{"formula": "clean TiN(100) surface", "case": "reaction [C4H10O3P]* + Mo(cht)(CO)3 → [C4H10O3P]Mo(cht)(CO)2* + CO (Mo(cht)(CO)3 = tricarbonyl(cycloheptatriene)molybdenum) at a full inhibitor layer of butylphosphonic acid (bound by BuPO3H2 → PC4H10O3* + ½ H2; 5.6 per nm²), less one molecule per cell,, 1.78 nm² supercell", "xc": "optB88-vdW//r2SCAN+rVV10", "remark": "not checked against measurements; a higher saddle may lie on the way; a spectator ligand has slipped on or left its metal; its electronic state is in doubt", "ΔE‡ (from the adsorbed state) [eV]": 3.51}
{"formula": "tetragonal ZrO2 in P42/nmc with Si on 6.25% of cation sites, dopants filling adjacent cation planes in sequence, normal to b of the polar phase", "case": "no applied stress or strain, modeled with a Zr30Si2O64 cell", "xc": "r2SCAN+rVV10", "ECN of Si": 4.0, "average bond distance of Si to its bonded neighbors [Å]": 1.666, "ECN of Zr": 6.7, "average bond distance of Zr to its bonded neighbors [Å]": 2.153, "ECN of O": 3.1, "average bond distance of O to its bonded neighbors [Å]": 2.087}